Calculated properties

compound  symmetry  system  functional  tensile surface stress averaged over directions [N/m]
Mo2N  Pmmn  (011) surface, ending in N (out of MoN) over Mo (out of MoN) and Mo  r2SCAN  1.2